Simulation summary

Q: What does HSE06 on r2SCAN geometries give for the 24 In atoms in amorphous InGaZnO4 (cooled at 3 K/ps) (defect-free, quenched sample 1) (remark: such values missed their lab check, which had only other elements; a learned potential made the glass)?
A: The mean abs(C_Q) of In-115 over all sites is 217 MHz, the mean indium-115 quadrupolar coupling magnitude C_Q for the 11 atoms with 5 oxygen nearest neighbours is 248 MHz and the mean indium-115 quadrupolar coupling magnitude C_Q for the 12 atoms with 6 oxygen nearest neighbours is 189 MHz.

Task: estimate the transition-state theory on optB88-vdW//r2SCAN+rVV10 result for dichlorobis(cyclopentadienyl)hafnium adsorbed on a full inhibitor layer of acetic acid (bound by AcOH + OH* → C2H3O2* + H2O; 3.4 per nm²), less one molecule per cell, on amorphous SiO2 with 4.1 OH per 100 Å² of surface (1.45 nm² supercell, gas pressure 10 Pa) (remark: not checked against measurements; one patch of a glass that a learned potential made; the slab has a lower form; with estimated vibrations).
Answer: log10(θ) at adsorption-desorption equilibrium for the intact molecule, 250 °C, reactions ignored -3.0

Q: What does rev-vdW-DF2//r2SCAN+rVV10 give for an inhibitor layer of methanesulfonic acid (bound by MeSO3H → CH3SO3* + ½ H2) on bare W(110) surface (in-plane cell area 1.48 nm²) (remark: r2SCAN+rVV10 missed its lab check on layers' densities and losses)?
A: The θ_sat, until sites run out or further molecules gain over 2.0 eV less than the first is 5.4 molecules per nm².

Q: What does DD-PBE0 on HSE06 geometries give for Zn on Si's site in Si2N2O (Cmc21) (charge 0, spin 1, about C1 symmetry, nucleus: Si with 1 O at 1.62 Å and 3 N at 1.71 to 1.74 Å, 1.74 Å from the atom with the most spin, mean of 2 alike)?
A: The net spin within the atom's Voronoi cell is 0.001 electrons.

Task: estimate the r2SCAN on r2SCAN+rVV10 geometries result for a surface Si atom (bonded to 3 Si, and to Ge of the adsorbate; 0.4 Å below the adsorbate-free surface's top heavy atom) beside reacted GeCl4 (split into Cl2Ge (on Si) and 2 × Cl (on Si)) on bare Si(100), with buckled dimers (p(2×2)) (coverage 0.85 per nm²) (remark: other products may be lower).
Answer: ground-state QTAIM charge of Si -0.05 e and final-state partial charge on Si from Bader analysis, including the charge of the core hole -1.30 e

Task: estimate the DD-r2SCAN result for Ti on Ga's site in CuAu-I ordered InGaAs2 (P-4m2) (an ordered alloy, in its lowest form at each charge) (remark: not checked against measurements).
Answer: trace of the relaxation volume tensor for q = +1, E_F at the VBM 4.9 Å3, charge-state +1 relaxation volume, Fermi level pinned to the conduction band edge 20.9 Å3, strain derivative of the defect formation energy, dE_f/dε, for biaxial tension in the (001) plane, q = +1, E_F at the VBM -72 meV/% and strain derivative of the defect formation energy, dE_f/dε, for uniaxial tensile stress along [100] (tetragonal cell axes), q = +1, E_F at the VBM -35 meV/%

Task: estimate the harmonic transition-state theory on RPBE//rev-vdW-DF2 result for the elementary step *Si2H6 + *Cl → *SiH3SiH2 + *HCl on the Si-terminated (011) surface of IrSi (b < a < c setting).
Answer: lg(k_f/s⁻¹) at 200 °C, site-normalised, unit coverages -0.1, lg(k_f/s⁻¹) at 300 °C, site-normalised, unit coverages 2.1 and lg(k_f/s⁻¹) at 400 °C, site-normalised, unit coverages 3.6

Task: estimate the PBE0-D3(BJ)//ωB97X-D3(BJ) result for the formation of the TaCl2⁺/F⁻ ion pair in electron collisions with free TaFCl2 molecules (remark: not checked against measurements; a ground state's spin is unsure).
Answer: minimum energy thermochemically required for the reaction at 0 K 10.78 eV

Task: estimate the rev-vdW-DF2//r2SCAN+rVV10 result for the reaction [CH3S]* + Ru(tmm)(CO)3 → [CH3S]Ru(tmm)(CO)2* + CO (Ru(tmm)(CO)3 = tricarbonyl(trimethylenemethane)ruthenium) at a full inhibitor layer of methanethiol (bound by MeSH → CH3S* + ½ H2; 6.1 per nm²), less one molecule per cell, on bare Cu(111) surface (in-plane cell area 1.48 nm²) (remark: not checked against measurements).
Answer: reaction energy to the adsorbed products, relative to the separated reactants 0.15 eV

Q: What does r2SCAN+rVV10 + transition-state theory with a kT/h prefactor give for a dangling bond on a Si atom bound to one other Si and two O atoms in the vicinity of the SiO2 interface on (110) Si0.75Ge0.25 pseudomorphic to Si (1.4 Å into the amorphous SiO2 from interface 1, total charge 0, reaction: Si-H + H2O → Si-OH + H2) (remark: one path at one site in one model; not checked against measurements)?
A: The log10 of the zero-point-energy-corrected forward reaction frequency in Hz (s⁻¹) at 125 °C is -5.9 and the log10 of the zero-point-energy-corrected forward reaction frequency in Hz (s⁻¹) at 400 °C is 2.0.

Task: estimate the r2SCAN+rVV10 result for MoCl5 adsorbed on a full inhibitor layer of CF3C2H4SH (bound by CF3C2H4SH + NH2* → C3H4SF3* + NH3; 3.4 per nm²), less one molecule per cell, on amorphous Si3N4 with 4.3 NH2 and 4.3 NH per nm² (1.16 nm² cell) (remark: not checked against measurements; one patch of a glass that a learned potential made; the reference layer relaxed to a lower form; the slab has a lower form).
Answer: molecular adsorption energy, E(surface + molecule) − E(surface) − E(molecule) -1.09 eV

Task: estimate the r2SCAN+rVV10 result for the reaction Si-CH3 + H2 → Si-H + CH4 of one molecule with one Si-CH3 bond in porous organosilicate glass (SiCOH) with a CH3:Si ratio of 2:3 (Si27C18O45H54 model) (at one 1.83 Å Si–C linkage selected for a low-energy final state, target Si bonded to 3 O and 1 C, leaving C to 3 H and 1 Si, with Si–C–X angles of 110°, 110° and 111°) (remark: this method missed its lab check on reaction energies; the glass is a bond-switching model).
Answer: G(products) − G(reactants) at 25 °C with the by-product in the gas phase and each gas at 1 bar -0.02 eV, G(products) − G(reactants) at 400 °C with the by-product in the gas phase and each gas at 1 bar -0.09 eV and G(products) − G(reactants) at 900 °C with the by-product in the gas phase and each gas at 1 bar -0.13 eV

Q: What does optB88-vdW//rev-vdW-DF2 give for scission of surface-bound MoO(CH3)Cl into surface-bound MoOCl and CH3 on Mo(110) (remark: the same calculation in rev-vdW-DF2 missed its lab check; an earlier saddle may be higher)?
A: The energy barrier for the surface reaction from the adsorbed initial state is 0.04 eV.

Task: estimate the DFT (r2SCAN) result for Si on Hf's site in monoclinic HfO2 (P21/c) (neutral, Si relaxed off the site).
Answer: d(Si–O) for the 4th closest O atom among the neighbours of Si and of its initial site 1.73 Å, Si–O stretching force constant for the 4th nearest O among the neighbors of Si and of its initial site 10.3 eV/Å², d(Si–O) for the 5th closest O atom among the neighbours of Si and of its initial site 2.66 Å, Si–O stretching force constant for the 5th nearest O among the neighbors of Si and of its initial site -3.2 eV/Å², d(Si–O) for the 6th closest O atom among the neighbours of Si and of its initial site 2.79 Å and Si–O stretching force constant for the 6th nearest O among the neighbors of Si and of its initial site -2.7 eV/Å²

Q: What does optB88-vdW//rev-vdW-DF2 give for the surface reaction CH3CH2CH2_ads → CH3CHCH2_ads + H_ads on Al3Sc(111), Al/Sc termination (remark: the same calculation in rev-vdW-DF2 missed its lab check)?
A: The energy barrier for the surface reaction from the adsorbed initial state is 0.74 eV.

Task: estimate the r2SCAN + SOC + a Boltzmann size-effect model result for CuAuSn (I4/mmm) (averaged over orientations, single crystal with fully diffuse surfaces) (remark: not checked against measurements; its bulk resistivity comes from a calculation that missed its lab check).
Answer: ρ(295 K) of a square wire, w = h = 5 nm 37.0 uOhm cm, ρ(295 K) of a square wire, w = h = 10 nm 24.7 uOhm cm, ρ(295 K) of a square wire, w = h = 20 nm 18.5 uOhm cm and ρ(295 K) of a square wire, w = h = 50 nm 14.9 uOhm cm

Q: What does r2SCAN+rVV10 give for a single Cu adatom on Ru(0001)?
A: The nearest-neighbour distance to Ru at the preferred adsorption site is 2.50 Å, the height above the topmost atom of the clean surface at the most stable adsorption site is 1.92 Å, the Bader charge q in the most favorable site is 0.07 e and the absolute Hirshfeld spin moment of the adatom at its most stable site is 0.00 μB.

Task: estimate the ωB97M-V//ωB97X-D3(BJ) result for the gas-phase dissociative electron attachment e⁻ + (CH2SiH2)2 → C2H7Si2 (SMILES [CH]1[SiH2]C[SiH2]1) + H⁻ (parent molecule: 1,3-disilacyclobutane) (remark: not checked against measurements).
Answer: minimum energy thermochemically required for the reaction at 0 K 3.43 eV

Task: estimate the DFT (r2SCAN) result for the θ-CuAl2 grain boundary (asymmetric, 45°, planes (-2 0 1)/(-9 1 2)).
Answer: excess volume per unit area -0.01 Å, nearest-neighbor Al-Al distance (shortest) 2.60 Å, minimum Al-Cu distance 2.39 Å and nearest-neighbor Cu-Cu distance (shortest) 2.39 Å

Q: What does DLPNO-CCSD(T)/CBS//B3LYP-D4 plus ωB97M-V/SMD solvation give for the conversion of Ga(OH)2(NHGa(OH)2(H2O))(H2O) into Ga(OH)2(NH2)(H2O) and GaF(OH)2(H2O) by reaction with HF in water (1 M undissociated species in pure water, implicit solvent only) (remark: checked against only a few measurements; the continuum hydrates HF too weakly)?
A: The G(products) − G(reactants) at 25 °C is -53.6 kJ/mol.

Q: What does r2SCAN+rVV10 give for Ge-doped m-ZrO2 (P21/c), 6.25 cat% Ge (lattice-matched to the polar phase's (001) plane under -1% biaxial strain, own minimum-energy orientation, cation disorder from a single Zr30Ge2O64 SQS)?
A: The crystal density is 5.886 g cm⁻³ and the effective polar phonon frequency is 351 cm^-1.

Task: estimate the CCSD(T)//ωB97X-D3(BJ) result for the electron-attachment-induced fragmentation of vapor-phase SiHCl2Br into SiCl2Br⁻ and neutral H (remark: not checked against measurements).
Answer: minimum energy thermochemically required for the reaction at 0 K 0.88 eV

Task: estimate the DFT (LDA) result for a (101) superlattice of rutile TiO2 and SiO2 (2 and 1 cation planes in turn, stress-free, space group P21/c, the ideal rutile cell's axes) (remark: not checked against measurements).
Answer: a 4.386 Å, lattice parameter b 4.408 Å, c-axis lattice constant 2.868 Å, volume per f.u. 27.72 Å3 and maximum lattice angle deviation from 90° 0.5 degrees

Task: estimate the r2SCAN+rVV10 result for a wurtzite ZnO (11-20) slab model (space group P63mc, 10 cation layers, no substrate) (both in-plane lattice parameters strained by -2%, bare faces) (remark: the same calculation in HSE06 missed its lab check; the k-mesh can miss a band edge).
Answer: IP (bulk VBM, average of both sides) 6.17 eV